First-principles data

With HSE06, we obtain for a Si3≡Si• dangling bond near the HfSiO<sub>4</sub>/Si(001) interface (0.5 Å into the Si from interface 2, the lower (001) face of Si against HfSiO4, total charge 0, reaction: Si• + HF → Si-F + H) (remark: one path at one site in one model; not checked against measurements) a ΔE of reaction, isolated reactants to isolated products of 0.29 eV.
Calculations on a Si dangling bond (backed by two Si and one O) near the interface of Al2O3 on Si(001) (0.6 Å into the Si from interface 2, the lower (001) face of Si against Al2O3, total charge 0, reaction: Si• + HF → Si-F + H) with RPBE (remark: one path at one site in one model; an end point may not be fully relaxed; not checked against measurements) yield a ΔE of reaction, isolated reactants to isolated products of 0.22 eV.
With r2SCAN+rVV10, we obtain for a Ge dangling bond (backed by three Ge) near the interface of HfO2 on Ge(001) (0.7 Å into the Ge from interface 2, the lower (001) face of Ge against HfO2, total charge 0, reaction: Ge• + HCl → Ge-Cl + H) (remark: one path at one site in one model; not checked against measurements) a ΔE of reaction, isolated reactants to isolated products of 0.56 eV.
With HSE06, we obtain for a Ga dangling bond (backed by three N) near the interface of SiO2 on the polar faces of Al0.25Ga0.75N (0.6 Å into the Al0.25Ga0.75N from interface 1, the metal face, (0001), of Al0.25Ga0.75N against SiO2, total charge 0, reaction: Ga• + H2 → Ga-H + H) (remark: one path at one site in one model; not checked against measurements) a ΔE of reaction, isolated reactants to isolated products of 1.20 eV.
With r2SCAN, we obtain for a Si dangling bond (backed by three Si, a centre of the Pb family) near the interface of SiO2 on Si(001) (model 2) (1.2 Å into the Si from interface 2, total charge 0, reaction: Si• + H2 → Si-H + H) (remark: one path at one site in one model; the same calculation in HSE06 missed its lab check) a ΔE of reaction, isolated reactants to isolated products of 1.26 eV.
Calculations on a Si dangling bond (backed by two Si and one Ge) near the interface of SiO2 on Si0.75Ge0.25(110) strained to Si (0.8 Å into the Si0.75Ge0.25 from interface 2, total charge 0, reaction: Si• + H2 → Si-H + H) with r2SCAN+rVV10 (remark: one path at one site in one model; the same calculation in HSE06 missed its lab check) yield a ΔE of reaction, isolated reactants to isolated products of 1.30 eV.
Calculations on a Ge dangling bond with two Ge and one Si back-bond near the SiO<sub>2</sub>/Si<sub>0.25</sub>Ge<sub>0.75</sub>(001) interface, the Si<sub>0.25</sub>Ge<sub>0.75</sub> relaxed (0.5 Å into the Si0.25Ge0.75 from interface 2, total charge 0, reaction: Ge• + HCl → Ge-Cl + H) with HSE06 (remark: one path at one site in one model; an end point may not be fully relaxed; not checked against measurements) yield a ΔE of reaction, isolated reactants to isolated products of 1.28 eV.
With r2SCAN, we obtain for a Ga dangling bond (backed by two As and one O) near the interface of Al2O3 on cation-terminated In0.5Ga0.5As(001) (0.5 Å into the In0.5Ga0.5As from interface 1, the upper cation-terminated (001) face of In0.5Ga0.5As against Al2O3, total charge 0, reaction: Ga• + HF → Ga-F + H) (remark: one path at one site in one model; an end point may not be fully relaxed; not checked against measurements) a ΔE of reaction, isolated reactants to isolated products of 0.59 eV.
With r2SCAN, we obtain for a Ge dangling bond backed by two Si and one Ge near the interface of SiO<sub>2</sub> on relaxed Si<sub>0.5</sub>Ge<sub>0.5</sub>(001) (1.4 Å into the Si0.5Ge0.5 from interface 1, total charge 0, reaction: Ge• + H2 → Ge-H + H) (remark: one path at one site in one model; the same calculation in HSE06 missed its lab check) a ΔE of reaction, isolated reactants to isolated products of 1.58 eV.
Calculations on an undercoordinated In with one dangling bond, two bonds to As and one to O near the interface of HfO<sub>2</sub>-capped, In-terminated InAs(001) (0.3 Å into the InAs from interface 1, the upper cation-terminated (001) face of InAs against HfO2, total charge 0, reaction: In• + H2 → In-H + H) with r2SCAN+rVV10 (remark: one path at one site in one model; an end point may not be fully relaxed; not checked against measurements) yield a ΔE of reaction, isolated reactants to isolated products of 1.98 eV.
Calculations on a Si dangling bond (backed by two C and one O) near the interface of SiO2 on 3C-SiC(001) (0.8 Å into the 3C-SiC from interface 1, total charge 0, reaction: Si• + HF → Si-F + H) with r2SCAN+rVV10 (remark: one path at one site in one model; not checked against measurements) yield a ΔE of reaction, isolated reactants to isolated products of 0.28 eV.
With HISS, we obtain for an N dangling bond (backed by three Ga) near the interface of Al<sub>2</sub>O<sub>3</sub> on GaN(0001) (1.1 Å into the GaN from interface 2, the N face, (000-1), of GaN against Al2O3, total charge 0, reaction: N• + H2 → N-H + H) (remark: one path at one site in one model; not checked against measurements) a ΔE of reaction, isolated reactants to isolated products of -0.34 eV.